Calculated properties

| compound | space group | case | functional | remark | result |
|---|---|---|---|---|---|
| rhombohedral PtFeO₂ | R3̄m | - | PBEsol+DMFT | - | maximum dynamically screened moment of a d shell in the paramagnetic state 4.706 μ_B; highest instantaneous on-site magnetic moment of the d electrons 4.734 μ_B |
| monoclinic Ca₃PdZn₈ | C2/m | Cd_Ca center (16-fold site), substitution level 1/9 | DFT (r2SCAN) | - | unit cell dimension a 9.252 angstrom; b lattice parameter 5.338 angstrom; unit-cell parameter c 9.186 angstrom; ⟨dNN⟩ (dopant site, 16-fold coordination) 3.196 angstrom; relative change in volume per atom -1.552 % |
| cubic ScCoNiGa | F4̄3m | Sc_Ga× center, vs. pure elements, 32 atoms/cell | DFT (PBEsol) | - | E_f 0.92 eV |
| tetragonal CaPd₂Au₄ | I4/mmm | (101) face, 12.7 Å thick layer | rev-vdW-DF2 | - | work function Φ 5.22 eV |
| monoclinic Au₂Ag₈In | C2/m | (110) face, 7.9 Å thick layer | r2SCAN+rVV10+SOC | doubtful: it includes the strain energy of another functional's geometry | specific surface energy 1.32 J/m² |
| orthorhombic YAlC | Cmcm | Ge_Al center, substitution level 1/12 | DFT (r2SCAN) | - | unit cell dimension a 3.397 angstrom; b lattice parameter 11.40 angstrom; unit-cell parameter c 5.063 angstrom; ⟨dNN⟩ (dopant site, 2-fold coordination) 2.071 angstrom; relative change in volume per atom -0.315 % |
| tetragonal LaRuIrP₂ | P4/nmm | (100) face, 6.3 Å thick layer | DFT (PBEsol) | - | work function Φ 3.88 eV |
| monoclinic PbSn₂Se₂Te | P2₁ | - | DFT (r2SCAN) | - | unit cell dimension a 6.444 angstrom; b lattice parameter 6.382 angstrom; unit-cell parameter c 9.857 angstrom |
| triclinic Fe₃Al₂Si₃ | P1̄ | Ga_Al center (15-fold site), substitution level 1/8 | DFT-LDA | - | calculated energy separation between the highest filled and lowest empty states 0.171 eV |
| orthorhombic Ba₃PAs | Cmmm | Sn_As center (4-fold site), substitution level 1/6 | DFT (PBEsol) | doubtful: it relaxed to a cell whose proportions differ from the given one's by over 8% | cell spin magnetic moment 0.753 μ_B; maximum spin magnetic moment on a single atom 0.307 μ_B |
| monoclinic InGa₆P₂N₂Sb₃ | Cm | - | DFT (PBEsol) | - | cell volume per atom 20.6 Å³ per atom |
| SnAs | - | (101̄0) thin film, with a thickness of about 10 Å | DFT (r2SCAN) | doubtful | electronic density of states near the Fermi level (within about 0.2 eV) 0.391 states/eV per atom |